Calculated properties

The (20-1) surface of Cu2TiTe3 in C2/m was studied in r²SCAN, where its non-dissociative NH3 adsorption energy with the r2SCAN functional equals -0.90 eV.

The (30-31) surface of LaGaBi2 in P6/mmm was studied in r²SCAN, where its non-dissociative NH3 adsorption energy with the r2SCAN functional equals -1.00 eV.